First-principles data

We ran r2SCAN on r2SCAN+rVV10 geometries on a free-standing (0001) film of 2 cation layers cut from wurtzite (P63mc) ZnO (2×2 cell, with 2 × (F⁻ added on the positive face and H⁺ added on the negative face) per 36 Å² cell) (remark: not checked against measurements; sensitive to the arrangement of H) and found that its vacuum level on the side the polarization points toward minus that on the opposite side is 1.64 eV.